Simulation summary

[HSEsol] CuMnRhSe4 in Imma, no. 74, antimony on the selenium site (next to 1 Cu, 2 Mn and 1 Rh), 1/16 substitution (remark: not the ground state): net spin magnetic moment per cell = 12.18 μ_B, largest atomic spin magnetic moment = 3.888 μ_B
[DFT (LDA)] Li7NbO6 in R3, no. 146, neutral niobium self-interstitial, calculated in a cell of 28 atoms: net spin magnetic moment per cell = 0.997 μ_B, largest atomic spin magnetic moment = 0.569 μ_B
[DFT (LDA)] Ba3Sb2P in P-62m, neutral P vacancy, 36-atom cell (remark: doubtful: the moment doesn't fit the electron count, so bands are partly filled on this k-mesh): net spin magnetic moment per cell = 0.718 μ_B, largest atomic spin magnetic moment = 0.015 μ_B
[DFT-PBEsol] orthorhombic MgSiN2 in Pna21, Mo substituting for Mg, 1 in 8: net spin magnetic moment per cell = 2 μ_B, largest atomic spin magnetic moment = 1.030 μ_B
[DFT-r2SCAN] Ba2BiInSe5 in Cmc21, Ti substituting for Bi, 25% Ti: net spin magnetic moment per cell = 1 μ_B, largest atomic spin magnetic moment = 0.864 μ_B
[DFT-r2SCAN] NiAs-type MgSe, neutral magnesium monovacancy, calculated in a cell of 36 atoms (remark: doubtful: the moment doesn't fit the electron count, so bands are partly filled on this k-mesh): net spin magnetic moment per cell = 1.232 μ_B, largest atomic spin magnetic moment = 0.120 μ_B
[DFT-PBEsol] zinc-blende CdTe in F-43m, no. 216, palladium on the cadmium site, 1/16 substitution (remark: doubtful): net spin magnetic moment per cell = 0.226 μ_B, largest atomic spin magnetic moment = 0.060 μ_B
[HISS] TiHf2NbO8 in P1, no. 1, neutral hafnium monovacancy (site 1 of 2), calculated in a cell of 36 atoms: net spin magnetic moment per cell = 1 μ_B, largest atomic spin magnetic moment = 0.659 μ_B
[DFT-HSE06] HfTi2Cr2N5 in R3m, no. 160, zirconium on the titanium site (site 1 of 2), 1/8 substitution: net spin magnetic moment per cell = 21 μ_B, largest atomic spin magnetic moment = 2.521 μ_B
[r2SCAN+rVV10] ZrNbMn2 in Fm-3m, Ta substituting for Nb, 1 in 8 (remark: doubtful): net spin magnetic moment per cell = 4.298 μ_B
[TASK] K3TaSeTe3 in R3m, neutral Te-on-Ta antisite, 32-atom cell: net spin magnetic moment per cell = 1 μ_B, largest atomic spin magnetic moment = 0.167 μ_B
[DFT-PBEsol] Cs2MnF5 in P4/mmm, no. 123, zinc on the manganese site, 1/4 substitution (remark: not the ground state): net spin magnetic moment per cell = 11 μ_B, largest atomic spin magnetic moment = 3.137 μ_B
[DFT-r2SCAN] wolframite-type MgMoO4 in P2/c, Pd substituting for Mo, 1 in 4: net spin magnetic moment per cell = 2 μ_B, largest atomic spin magnetic moment = 0.692 μ_B
[DFT-r2SCAN] wolframite InTaO4 in P2/c, Zn substituting for In, 25% Zn: net spin magnetic moment per cell = 1 μ_B, largest atomic spin magnetic moment = 0.123 μ_B
[r2SCAN+rVV10] ordered Hf0.5Zr0.5SSe in P2/m, no. 10, bismuth on the selenium site (next to 3 Zr), 1/8 substitution (remark: doubtful): net spin magnetic moment per cell = 0.105 μ_B, largest atomic spin magnetic moment = 0.041 μ_B
[optB88-vdW] ordered Ga0.4Al0.6N in R3m, no. 160, neutral nitrogen monovacancy (site 3 of 5), calculated in a cell of 40 atoms (remark: doubtful): net spin magnetic moment per cell = 0.121 μ_B, largest atomic spin magnetic moment = 0.016 μ_B
[r2SCAN+rVV10] WSTe, neutral tungsten antisite on the tellurium site in a sheet, calculated in a cell of 48 atoms: net spin magnetic moment per cell = 2 μ_B, largest atomic spin magnetic moment = 1.154 μ_B
[r2SCAN+D4] AgNCO in P21/m, neutral C-on-N antisite, 32-atom cell: net spin magnetic moment per cell = 1 μ_B, largest atomic spin magnetic moment = 0.190 μ_B
[DFT-PBEsol] Ga5Al2P7 in R3m, neutral P vacancy (site 3 of 7), 42-atom cell (remark: doubtful: the moment doesn't fit the electron count, so bands are partly filled on this k-mesh): net spin magnetic moment per cell = 0.849 μ_B, largest atomic spin magnetic moment = 0.080 μ_B
[MS-PBEl] chalcopyrite ZnSnAs2 in I-42d, no. 122, cobalt on the zinc site, 1/10 substitution: net spin magnetic moment per cell = 3.002 μ_B, largest atomic spin magnetic moment = 2.162 μ_B
[DFT-r2SCAN] Li2US3 in C2/m, no. 12, neutral lithium monovacancy (site 2 of 3), calculated in a cell of 36 atoms: net spin magnetic moment per cell = 11 μ_B, largest atomic spin magnetic moment = 2.012 μ_B
[DFT (LDA)] PtS in P42/mmc, Mo substituting for Pt, 1 in 16 (remark: doubtful): net spin magnetic moment per cell = 0.391 μ_B, largest atomic spin magnetic moment = 0.196 μ_B
[EV93] ordered Sn0.25Ge0.75O2 in C2/m, no. 12, iron on the germanium site (site 2 of 2), 1/9 substitution: net spin magnetic moment per cell = 1.997 μ_B, largest atomic spin magnetic moment = 1.689 μ_B
[HSEsol] ordered Hf0.25Zr0.125Ti0.625N in R3m, no. 160, chromium on the titanium site (site 4 of 5), doped with 20% chromium: net spin magnetic moment per cell = 2.273 μ_B, largest atomic spin magnetic moment = 2.338 μ_B
[DFT-PBEsol] Bi4Ge3O12 in I-43d, no. 220, silicon on the bismuth site, 1/8 substitution: net spin magnetic moment per cell = 1 μ_B, largest atomic spin magnetic moment = 0.163 μ_B
[DFT-PBEsol] KCuS in P63/mmc, no. 194, barium on the potassium site, 1/8 substitution (remark: doubtful): net spin magnetic moment per cell = 0.110 μ_B, largest atomic spin magnetic moment = 0.018 μ_B
[WC] Sr2SnO4 in Cmce, V substituting for Sr, 25% V: net spin magnetic moment per cell = 1 μ_B, largest atomic spin magnetic moment = 0.886 μ_B
[r2SCAN+rVV10] ordered In0.875Ga0.125P0.125As0.875 in P1, no. 1, neutral arsenic monovacancy (site 2 of 7), calculated in a cell of 32 atoms (remark: doubtful): net spin magnetic moment per cell = 0.444 μ_B, largest atomic spin magnetic moment = 0.055 μ_B
[AK13] Ca2Al2O5 in Fmmm, no. 69, lead on the aluminum site (4-fold site), 1/8 substitution: net spin magnetic moment per cell = 1 μ_B, largest atomic spin magnetic moment = 0.219 μ_B
[DFT (LDA)] CoC14N2H18O5 in Pm, F substituting for O (site 1 of 5), 1 in 5 (remark: doubtful: the moment doesn't fit the electron count, so bands are partly filled on this k-mesh): net spin magnetic moment per cell = 2.124 μ_B, largest atomic spin magnetic moment = 2.199 μ_B
[HISS] corundum-type V2O3 in R-3c, S substituting for O, 1 in 24: net spin magnetic moment per cell = 32 μ_B, largest atomic spin magnetic moment = 1.679 μ_B
[DFT-PBEsol] Cs2BaThS4 in P2/m, no. 10, neutral cesium monovacancy (site 1 of 2), calculated in a cell of 32 atoms (remark: doubtful): net spin magnetic moment per cell = 0.452 μ_B, largest atomic spin magnetic moment = 0.041 μ_B